Within r2SCAN+rVV10, an N atom (in Cl4H5HfN3Ta; bonded to 2 H, Ta and Hf) of the adsorbed product of the step Hf-N-H* + TaCl5 → Hf-N-TaCl4* + HCl (earlier: HfCl4 binds at N-H and loses Cl as HCl, then NH3 replaces the grafted group's Cl with NH2, releasing HCl (three times)) on β-Si₃N₄ (0001) with surface densities of 6.0 nm⁻² for NH₂ and 6.0 nm⁻² for NH (adsorption density 0.67 nm⁻²) (remark: the product may have lower forms) is found to have a bond length N-H of 1.02 Å, a bond length N-Ta of 2.24 Å, a bond length N-Hf of 2.24 Å and a height above the adsorbate-free surface's top heavy atom of 2.6 Å.